DFT-r2SCAN run on Ac2(CN2)NI [Cmmm] finished: Ac 6d electron count per atom (filled states) = 1.4, barycentre of the filled part of the Ac 6d band referenced to the valence band edge Ev = -2.87 eV, Ac 5f electron count per atom (filled states) = 0.4, barycentre of the filled part of the Ac 5f band referenced to the valence band edge Ev = -2.54 eV, C 2p electron count per atom (filled states) = 1.9, barycentre of the filled part of the C 2p band referenced to the valence band edge Ev = -5.70 eV